Simulation summary

crystal & case & method & remark & Zr 3d5/2 binding energy (referenced to the vacuum level of the adsorbate-free surface, calibrated to one measured line) [eV] \\
\hline
hydroxyl-covered monoclinic ZrO$_{2}$($\bar{1}$11) with a bridging OH density of 4.5 × 10¹⁴ cm⁻² & surface Zr atom (bonded to 6 O, and to F of the adsorbate; 1.5 Å below the adsorbate-free surface's top heavy atom; one of 2 alike) beside intact adsorbed SiF4, surface concentration Γ = 0.75 nm⁻² & HSE06 ΔSCF on r2SCAN+rVV10 geometries & its lab check passed, but had no case like this; its calibration, in a metal, may not carry over; a bond of the surface opens; less sure for a transition metal in a compound & 186.34 \\